Calculated properties

## 6H-SiC, magnesium incorporated on the silicon sublattice (site 3 of 3), 1 in 24
r2SCAN+D3(BJ) results
total spin magnetic moment of the cell: 2 μ_B
max. atomic spin moment m_s: 0.361 μ_B

## CeNiGa in P-62m, neutral Ga vacancy, 27-atom cell
r2SCAN+SOC results
remark: doubtful
average DOS within approximately ±0.4 eV of the Fermi level: 1.874 states/eV per atom

## MgCd6Se6Te in R3m, neutral Te interstitial, 42-atom cell, from the pure elements
PET-MAD-S 1.6+D3(BJ) (machine-learned potential) results
defect formation enthalpy ΔH_f: 1.87 eV

## Fe-Pt compound FePt5 in P4/mmm, no. 123, (101)-oriented surface, 8.0 Å film
TM results
calculated E_g: 0.00 eV

## Ba4SrPbCa2Se6S2 in P1, no. 1
DFT (PBEsol) results
m_e*: 0.43 mₑ

## ScRh2Pt in P4/mmm, Ag substituting for Rh, 25% Ag
LAK results
average DOS within approximately ±0.4 eV of the Fermi level: 0.744 states/eV per atom

## Ba-Sc-Al compound BaSc4Al5 in P4/mmm, no. 123, (110)-oriented surface, 9.8 Å film
rev-vdW-DF2 results
vacuum work function: 3.29 eV

## TiSi in Cmmm, (010) surface, 12.4 Å film
DFT-LDA results
calculated E_g: 0.00 eV
observed: bulk TiSi (Pnma): band gap = 0 eV (metallic, no gap)

## cadmium mercury telluride Cd4Hg3Te7 in C2, no. 5, zinc incorporated on the cadmium sublattice (site 3 of 4), 1 in 8
DFT-LDA results
remark: doubtful: it includes the strain energy of another functional's geometry
substitution energy E_sub: -0.05 eV

## Mn-Fe-Os compound Mn10FeOs in P1, no. 1
r2SCAN+rVV10 results
remark: doubtful: it includes the strain energy of another functional's geometry
ΔH_mix relative to Mn5Fe (Cm) and Mn5Os (Cm): -5.338 meV atom⁻¹

## potassium silver vanadium selenide K2AgVSe4 in Fddd, no. 70, (100)-oriented surface, 7.3 Å film
DFT (PBEsol) results
vacuum work function: 4.05 eV

## Cr-Pd compound Cr3Pd2 in I4/mmm, no. 139, (110)-oriented surface, 5.9 Å film
r2SCAN meta-GGA results
remark: doubtful
surface energy: 1.11 J/m^2

## ScAgTe2 in P-421m
r2SCAN+D3(BJ) results
formation energy per atom: -0.93 eV per atom

## Fe-Co-Pt compound Fe3Co2Pt in P-3m1, no. 164
EAM (force field) results
elastic stiffness c44: 69.07 GPa
polycrystalline Poisson's ratio ν (Hill average): 0.343
longitudinal sound speed in the polycrystalline material: 5.382 km/s
polycrystalline transverse sound velocity: 2.633 km/s
Θ_D (elastic): 390.4 K

## CdHgSTe in P3m1, no. 156, neutral vacant sulfur site (site 2 of 3), 36-atom cell
r2SCAN meta-GGA results
mean radial displacement of the defect's first coordination shell (positive outward): -0.035 angstrom
greatest distance moved by any host atom: 1.748 angstrom

## Sn6Te3SeS4 in P1, no. 1
DFT (PBEsol) results
volumetric mass density: 5.551 g/cm^3
mean nearest-neighbor separation: 2.754 angstrom
lattice constant a: 7.812 angstrom
b: 7.879 angstrom
cell parameter along the c axis: 7.909 angstrom
Te–neighbour distance averaged over the 5 closest atoms: 3.089 angstrom

## Cu2CdSnS2Se2 in Fmm2, no. 42, bismuth incorporated on the selenium sublattice, 1 in 8
PET-OMat-S (machine-learned potential) results
substitution energy E_sub: 1.71 eV

## Zr3SiN in Cmcm, no. 63, (100)-oriented surface, 6.9 Å film
r2SCAN+SOC results
vacuum work function: 3.12 eV

## indium bismuth oxide In2BiO5 in C2/c, no. 15, (110)-oriented surface, 10.0 Å film
HSE06 hybrid DFT results
remark: doubtful: the cells may differ in a second way, such as a distortion that only some of them made, so their differences needn't come from the stated change
calculated E_g: 2.20 eV

## Tl3OAt in P63/mmc, no. 194
DFT (PBEsol) results
calculated minimum direct energy gap: 0.903 eV

## Ca2MnSbO6 in C2/m, no. 12, arsenic incorporated on the antimony sublattice, 1 in 4
PBEsol+U results
remark: not the ground state
total spin magnetic moment of the cell: 16 μ_B
max. atomic spin moment m_s: 3.828 μ_B

## B4PAsSb2 in R3m
PET-MAD-S 1.6 (machine-learned potential) results
elastic stiffness c44: 90.80 GPa
polycrystalline Poisson's ratio ν (Hill average): 0.184
empirically predicted hardness H_V: 15.18 GPa
longitudinal sound speed in the polycrystalline material: 6.982 km/s
polycrystalline transverse sound velocity: 4.343 km/s
Θ_D (elastic): 574.1 K

## PdAl in P213, Ge substituting for Al, 1 in 16
rMS-RPBEl results
average DOS within approximately ±0.4 eV of the Fermi level: 0.206 states/eV per atom

## Y-Sc-Cu-Ga compound YScCu2Ga2 in P-3m1, no. 164
DFT-LDA results
average DOS within approximately ±0.4 eV of the Fermi level: 0.581 states/eV per atom